formula & symmetry & case & theory & remark & ΔH$_{f}$ [eV per atom] \\
\hline
tetragonal manganese platinum arsenide (MnPtAs) & P4$_{2}$/mmc & - & DFT-r2SCAN & doubtful & -0.41 \\
hexagonal TaPI & P-6m2 & P-6m2-type order, 35% pairs of dissimilar atoms & PET-MAD-S 1.6 (machine-learned potential) & doubtful: it includes the strain energy of another functional's geometry & -0.27 \\